DFT results

tetragonal Na₄SnS₄ (sodium tetrathiostannate) (P4̄2₁c) (+1% uniaxial strain along [110]) was studied in HSE06@PBE, where its theoretical E_gap equals 3.0 eV. As measured, unstrained Na4SnS4 (tetragonal, second modification) has a band gap of 3.25 eV.
orthorhombic TaNbP₂ (Imm2) (+1.5% shear strain between [010] and [001]) was studied in PET-OMAD-S (machine-learned potential), where its total energy per atom referenced to zero strain equals 1.141 meV/atom and its τ equals 1.517 GPa.
Within GGA-PBE, rhombohedral CsKF₂ (R3̄m) is found to have a heat of formation of -2.6 eV atom⁻¹.
tetragonal Ce₃ZrO₈ (P4/mmm) was studied in r²SCAN (remark: doubtful), where its harmonic mean of the directional hole effective masses equals 1.434 m_e.
Within PW91, TiFe (Pm-3m) (at 2 GPa) is found to have a mean Fermi speed of 4.148 10⁵ m/s, an orientationally averaged unscreened plasma frequency of 3.759 eV and an orientationally averaged ρλ figure of merit of 19.33 10⁻¹⁶ Ω m².
Within GGA-PBEsol, orthorhombic LiScSTe (Pmm2) (-3% biaxial strain in the (001) plane) (remark: without LO-TO splitting) is found to have a highest phonon wavenumber at q = 0 (without LO–TO splitting) of 449 cm^-1.
anti-CdCl2-type caesium oxide (R3̄m) (+2.4% biaxial strain in the (0001) plane) was studied in GGA-PBEsol, where its frequency of the lowest Γ-point optical mode (negative values denote imaginary frequencies) equals 49.53 cm^-1, its one-third of the trace of the high-frequency dielectric tensor equals 4.483 and its static refractive index n(0) averaged over directions equals 2.117.
Within r²SCAN, hexagonal Lu₃NTe₃ (P6̄2m) (remark: doubtful: the gap is so narrow that the bands may be inverted) is found to have a CBM effective mass of 0.24 m_e.
Within DFT-LDA, hexagonal Rb₃Cl₂I (P6̄m2) is found to have a heat of formation of -2.0 eV atom⁻¹.
Within r2SCAN+rVV10, Ga3Ni3P4Cl4 (Imm2) is found to have an average DOS within approximately ±0.4 eV of the Fermi level of 0.277 states/eV per atom.
SnSi3 (P3m1) (+2.4% uniaxial strain along [1-100]) was studied in PET-MAD-S 1.6 (machine-learned potential) (remark: without LO-TO splitting), where its highest phonon wavenumber at q = 0 (without LO–TO splitting) equals 465 cm^-1.
LaLuTaNbO8 (P2) (+1% biaxial strain in the (010) plane) was studied in r²SCAN, where its maximum first-shell Nb–neighbour separation r_max equals 1.970 Å and its perpendicular strain ε⊥ along the (010) normal equals -1.110 %.
HfTi3N4 (Pm-3m) was studied in r²SCAN, where its average DOS within approximately ±0.2 eV of the Fermi level equals 0.405 states/eV per atom.
Within r²SCAN, CaSrSn2O6 (P4/mmm) is found to have a calculated density of 5.784 g/cc, a mean nearest-neighbour distance of 2.185 Å, a lattice parameter a of 4.045 Å, a unit-cell edge length c of 8.089 Å and an average distance from the Sr site to its 12 nearest neighbors of 2.876 Å.
wurtzite AlSb (P63mc) (+2.4% biaxial strain in the (0001) plane) was studied in CHGNet 0.3.0 (machine-learned potential), where its total energy per atom referenced to zero strain equals 6.550 meV/atom and its ⟨σ∥⟩ (tension positive) equals 1.293 GPa.
cubic Ta₄Ge₃C (P4̄3m) was studied in GGA-PBEsol, where its heat of formation equals 0.8 eV atom⁻¹.